First-principles data

| Crystal | Space group | System | Theory | Remark | ⁹¹Zr dipolar hyperfine term T (A∥ = a_iso + 2T) [MHz] |
|---|---|---|---|---|---|
| monoclinic zirconia | P2_1/c | complex formed by a substitutional Ge impurity at the Zr site and a substitutional Hf impurity at the Zr site (GeZr–HfZr), charge -1, spin 1/2, about C1 symmetry, nucleus: Zr with 7 O at 2.04 to 2.28 Å, 3.65 Å from the atom with the most spin | r2SCAN on HSE06 geometries | this charge is never the stable one; the isotropic part lacks core polarization; in a test radical the isotropic part was over 25% off the all-electron value | -1.39 |